DFT results

We ran r2SCAN on Al_Ga+F near the a-SiO2/a-InGaZnO4 interface (model 2) (6.4 Å into the amorphous InGaZnO4 from interface 1) (remark: one site in one model; the passivant doesn't stay bonded at the defect; not checked against measurements) and found that its binding energy with respect to atomic F (positive = exothermic binding) at EF = EV + Eg/2 of amorphous InGaZnO4 is 2.80 eV and its binding energy of F relative to a free F atom (positive if bound), Fermi level at the CBM of amorphous InGaZnO4 is 3.55 eV.
We ran HISS on an O vacancy with added F near the interface of amorphous Al2O3 on amorphous InGaZnO4 (0.7 Å into the amorphous InGaZnO4 from interface 2) (remark: one site in one model; not checked against measurements) and found that its Eb(F) at constant q = +1 (vs. free F atom, Eb > 0 means bound) is 7.62 eV.
We ran HSE06 on a Si dangling bond (backed by three Si) with added F near the interface of SiO2 on Si(001) (model 3) (0.9 Å into the Si from interface 2) (remark: one site in one model; the site was built around H, so may be tight; a lower structure may be missing; not checked against measurements) and found that its Eb(F) at constant q = 0 (vs. free F atom, Eb > 0 means bound) is 5.49 eV, its F detachment energy to a free atom (electron chemical potential at the Si valence band top, positive if bound) is 5.49 eV, its E_bind (isolated F atom reference, EF = EV + Eg/2 of Si, > 0 if bound) is 5.49 eV and its binding energy referenced to a single F atom in vacuum (n-type limit with EF at the Si CBM, positive for exothermic binding) is 5.30 eV.
When a carbon dangling bond (three silicon neighbors) with added fluorine near the interface between SiO2 and the polar faces of 4H-SiC (model 3) (0.9 Å into the 4H-SiC from interface 2, the C face, (000-1), of 4H-SiC against SiO2) is calculated with HSE06 (remark: one site in one model; the site was built around H, so may be tight; a lower structure may be missing; not checked against measurements), the Eb(F) at constant q = 0 (vs. free F atom, Eb > 0 means bound) is 4.03 eV, the Eb(F) (free-atom reference, EF = EV of 4H-SiC, positive if bound) is 4.03 eV, the fluorine binding energy referenced to the isolated atom (Fermi energy at the center of the 4H-SiC bandgap, positive if favorable) is 4.03 eV and the E_bind(F) (isolated-atom reference, exothermic positive, EF = E_CBM of 4H-SiC) is 2.71 eV.
We ran HSE06 on an O vacancy with added F near the interface of amorphous Al2O3 on β-Ga2O3(-201) (1.1 Å into the β-Ga2O3 from interface 1) (remark: one site in one model; not checked against measurements) and found that its Eb(F) at constant q = +1 (vs. free F atom, Eb > 0 means bound) is 6.09 eV, its binding energy (positive if bound) relative to a free F atom (Fermi level at the VBM of β-Ga2O3) is 3.32 eV, its binding energy (positive if bound) relative to a free F atom (Fermi level at mid-gap of β-Ga2O3) is 5.42 eV and its binding energy (positive if bound) relative to a free F atom (Fermi level at the CBM of β-Ga2O3) is 3.88 eV.
We ran HSE06 on V_O–F complex near the a-HfO2/a-InGa3Zn2O8 interface (2.0 Å into the amorphous HfO2 from interface 1) (remark: one site in one model; includes a wider rearrangement of the stack; a lower structure may be missing; not checked against measurements) and found that its detachment energy of fluorine as a free atom when the Fermi level lies at the valence band edge of amorphous InGa3Zn2O8 is 1.18 eV, its binding energy with respect to atomic F (positive = exothermic binding) at EF = EV + Eg/2 of amorphous InGa3Zn2O8 is 2.61 eV and its binding energy of F relative to a free F atom (positive if bound), Fermi level at the CBM of amorphous InGa3Zn2O8 is 4.04 eV.
When a Si dangling bond (backed by two Ge and one O) with added F near the interface of HfO2/SiO2 on Si0.75Ge0.25(001) strained to Si (0.4 Å into the Si0.75Ge0.25 from interface 4, the lower (001) face of Si0.75Ge0.25 against SiO2) is calculated with HSE06 (remark: one site in one model; the site was built around H, so may be tight; a lower structure may be missing; not checked against measurements), the Eb(F) at constant q = 0 (vs. free F atom, Eb > 0 means bound) is 6.23 eV, the binding energy (BE) relative to gas-phase atomic F (EF − E_VBM = 0 in Si0.75Ge0.25, positive means bound) is 6.23 eV, the F removal energy referenced to the free atom at EF = (Ec + Ev)/2 of Si0.75Ge0.25 (positive if bound) is 6.23 eV and the binding energy relative to an isolated F atom with the Fermi level at the conduction band minimum of Si0.75Ge0.25 (positive = bound) is 6.01 eV.
When V_O–F complex near the a-HfO2/a-InGaZnO4 interface (1.9 Å into the amorphous HfO2 from interface 1) is calculated with HISS (remark: one site in one model; includes a wider rearrangement of the stack; a lower structure may be missing; not checked against measurements), the detachment energy of fluorine as a free atom when the Fermi level lies at the valence band edge of amorphous InGaZnO4 is 0.95 eV, the binding energy with respect to atomic F (positive = exothermic binding) at EF = EV + Eg/2 of amorphous InGaZnO4 is 2.73 eV and the binding energy of F relative to a free F atom (positive if bound), Fermi level at the CBM of amorphous InGaZnO4 is 4.51 eV.